DFT results

| crystal | case | functional | remark | result |
|---|---|---|---|---|
| distorted cubic TaN(100), bare | reaction HfCpCl3 → C5H4Cl3Hf* + H* (by C-H scission, on the surface's metal atoms; HfCpCl3 = trichloro(cyclopentadienyl)hafnium), in-plane cell area 1.54 nm², pressure of the gas 10 Pa | transition-state theory on optB88-vdW//r2SCAN+rVV10 | r2SCAN+rVV10 missed its lab check on sticking probabilities; its electronic state is in doubt; the ideal slab's distortion is peculiar to this cell; with estimated vibrations | k$_{B}$ T² d ln k/dT for the reaction from the adsorbed state at 250 °C 1.02 eV; log10 of the forward rate constant from the adsorbed state (s⁻¹) at 250 °C 2.7 |
| amorphous HfO$_{2}$ with 6.7 OH per nm² plus the O-MoO$_{2}$Br* groups left by O-H* + MoO$_{2}$Br$_{2}$ → O-MoO$_{2}$Br* + HBr | reaction MoO2Br* + H2 → MoHOBr(OH)*, 1.19 nm² supercell | HSE06-D3(BJ)//r2SCAN+rVV10 | not checked against measurements; one patch of a glass that a learned potential made | reaction barrier from the adsorbed state 1.57 eV; transition-state energy relative to the separated reactants 1.42 eV; reaction energy to the adsorbed products, relative to the separated reactants 0.42 eV |
| bare Cu(111) surface | reaction Ru(tmm)(CO)3 → Ru(tmm)(CO)2* + CO* (Ru(tmm)(CO)3 = tricarbonyl(trimethylenemethane)ruthenium) at a full inhibitor layer of iodoethane (bound by EtI → C2H5* + I*; 2.7 per nm²), less one molecule per cell,, in-plane cell area 1.48 nm², pressure of the gas 10 Pa | transition-state theory on rev-vdW-DF2//r2SCAN+rVV10 | not checked against measurements; the inhibitors move aside, over an unknown barrier; with estimated vibrations | log10 of the forward rate constant from the adsorbed state (s⁻¹) at 250 °C 8.0; log k$_{b}$ (base 10, backward reaction, s⁻¹) at 250 °C 7.1; log₁₀ of the forward reaction rate per surface site (s⁻¹) at 250 °C, back reaction ignored -0.5 |
| a-SiO$_{2}$ slab with 4.1 surface OH per nm² | reaction C5H10F3OSi* + H* → C5H11F3OSi at a full inhibitor layer of (dimethylamino)dimethyl(3,3,3-trifluoropropyl)silane (bound by SiMe2(C2H4CF3)(NMe2) + H* → SiC5H10F3* + C2H7N; 2.1 per nm²), 1.45 nm² supercell | transition-state theory on rev-vdW-DF2//r2SCAN+rVV10 | r2SCAN+rVV10 missed its lab check on layers' densities and losses; no saddle was found; one patch of a glass that a learned potential made; the reference surface relaxed to a lower form; the slab has a lower form | common logarithm of the net per-site reaction rate in s⁻¹ at 150 °C, competition from other reactions ignored -11.1; common logarithm of the net per-site reaction rate in s⁻¹ at 250 °C, competition from other reactions ignored -5.3; common logarithm of the net per-site reaction rate in s⁻¹ at 350 °C, competition from other reactions ignored -1.4; common logarithm of the net per-site reaction rate in s⁻¹ at 450 °C, competition from other reactions ignored 1.3 |
| bare Ru(0001) surface | reaction C4H10N* → C4H9N + H* at a full inhibitor layer of butylamine (bound by BuNH2 → C4H10N* + ½ H2; 2.5 per nm²), 1.57 nm² supercell | transition-state theory on rev-vdW-DF2//r2SCAN+rVV10 | r2SCAN+rVV10 missed its lab check on layers' densities and losses | Arrhenius activation energy of the forward reaction at 250 °C 0.54 eV; log10 of the first-order rate constant of the forward reaction in s⁻¹ at 250 °C 8.4; log k$_{b}$ (base 10, backward reaction, s⁻¹) at 250 °C 6.4; Arrhenius activation energy for desorption of the gaseous product at 250 °C 1.51 eV; log10 of the desorption rate constant of the gaseous product in s⁻¹ at 250 °C 4.7 |
| clean (100)-oriented TiN surface | reaction LaCp3 → La(C5H5)2* + C5H5* (LaCp3 = tris(cyclopentadienyl)lanthanum) at a full inhibitor layer of butanethiol (bound by BuSH → C4H9S* + ½ H2; 5.6 per nm²), in-plane cell area 1.78 nm², pressure of the gas 10 Pa | transition-state theory on optB88-vdW//r2SCAN+rVV10 | not checked against measurements; a surface atom is drawn up, over an unknown barrier; from a constrained structure, not a true saddle; its electronic state is in doubt; the inhibitors move aside, over an unknown barrier; the reference layer relaxed to a lower form; the top may be a constrained point on the way into the layer; with estimated vibrations | log10 of the forward rate constant from the adsorbed state (s⁻¹) at 250 °C -71.6 |
| bare W(110) surface | reaction MoCl5 → MoCl4* + Cl* at a full inhibitor layer of phenylphosphonic acid (bound by PhPO3H2 → PC6H6O3* + ½ H2; 2.0 per nm²), in-plane cell area 1.48 nm², pressure of the gas 10 Pa | transition-state theory on r2SCAN+rVV10 | not checked against measurements; from a constrained structure, not a true saddle; the adsorbed precursor is ionized, so this holds only at about one per cell; with estimated vibrations | common logarithm of the net per-site reaction rate in s⁻¹ at 250 °C, competition from other reactions ignored -12.5; common logarithm of the net per-site reaction rate in s⁻¹ at 400 °C, competition from other reactions ignored -7.2; common logarithm of the net per-site reaction rate in s⁻¹ at 550 °C, competition from other reactions ignored -3.8 |
| H-passivated 4H-SiC(0001) with one H atom per top-layer Si | reaction Si-H* + Hf(NEtMe)4 → Si-Hf(NEtMe)3* + HNEtMe (Hf(NEtMe)4 = tetrakis(ethylmethylamido)hafnium), in-plane cell area 1.56 nm², pressure of the gas 10 Pa | transition-state theory on r2SCAN+rVV10 | this method missed its lab check on sticking probabilities; a lower path may exist; on the hexagonally stacked one of this polytype's two terraces; the saddle may be that of another motion | k$_{B}$ T² d ln k/dT for the reaction from the adsorbed state at 250 °C 1.83 eV; lg(A/s⁻¹) for the forward reaction of the adsorbed reactant, T = 250 °C 10.2; log10 of the forward rate constant from the adsorbed state (s⁻¹) at 250 °C -7.5; log k$_{b}$ (base 10, backward reaction, s⁻¹) at 250 °C 2.1; base-10 logarithm of the reactive sticking coefficient, 250 °C -21.2 |
| wurtzite CoO(0001) with 5.7 bridging OH per nm² (a model of native cobalt oxide) | tetrakis(dimethylamido)hafnium adsorbed on a full inhibitor layer of ethanol (bound by EtOH + OH* → C2H5O* + H2O; 5.7 per nm²), 1.40 nm² supercell | HSE06-D3(BJ)//r2SCAN+rVV10 | not checked against measurements | ΔE$_{ads}$ for the molecularly adsorbed state (negative = stable) -0.68 eV |
| disordered RuO$_{2}$ layer on Ru(0001), with 3.8 OH per nm² (a model of ruthenium's native oxide) | reaction O-H* + Ti(NMe2)4 → O-Ti(NMe2)3* + HNMe2 (Ti(NMe2)4 = tetrakis(dimethylamido)titanium), 1.57 nm² supercell | rev-vdW-DF2//r2SCAN+rVV10 | not checked against measurements; its electronic state is in doubt; one patch of a glass that a learned potential made | reaction energy to the adsorbed products, relative to the separated reactants -3.02 eV; reaction energy between isolated reactants and isolated products -2.13 eV; E$_{des}$ of the gaseous product 0.89 eV |
| Si$_{0.5}$Ge$_{0.5}$(100)-(2×1) slab with one Cl adsorbed on each atom of the surface dimers | GeCl4 adsorbed, in-plane cell area 1.22 nm², pressure of the gas 10 Pa | transition-state theory on optB88-vdW//r2SCAN+rVV10 | not checked against measurements; one random arrangement of the alloy | log10 of the equilibrium fractional coverage of the molecular (non-dissociated) precursor state at 250 °C, ignoring its reactions -8.7 |
| bare Mo(110) surface | reaction MoCl5 → MoCl4* + Cl* at a full inhibitor layer of pinacolborane (bound by HBpin → BC6H12O2* + ½ H2; 2.6 per nm²), 1.54 nm² supercell | r2SCAN+rVV10 | not checked against measurements; the top may be a constrained point on the way into the layer | transition-state energy relative to the separated reactants -0.99 eV |
| amorphous Si$_{3}$N$_{4}$ with surface densities of 4.3 NH$_{2}$ and 4.3 NH per nm² | reaction N-H* + NiCp2 → N-Ni(C5H5)* + CpH (NiCp2 = bis(cyclopentadienyl)nickel), in-plane cell area 1.16 nm², pressure of the gas 10 Pa | transition-state theory on HSE06-D3(BJ)//r2SCAN+rVV10 | r2SCAN+rVV10 missed its lab check on sticking probabilities; a lower path may exist; a spin crossing wasn't calculated; its edge-sharing tetrahedra may be unusually reactive; one patch of a glass that a learned potential made; the slab has a lower form | k$_{B}$ T² d ln k/dT for the reaction from the adsorbed state at 250 °C 1.65 eV; log10 of the forward rate constant from the adsorbed state (s⁻¹) at 250 °C -5.8; log k$_{b}$ (base 10, backward reaction, s⁻¹) at 250 °C 7.9; base-10 logarithm of the reactive sticking coefficient, 250 °C -15.7 |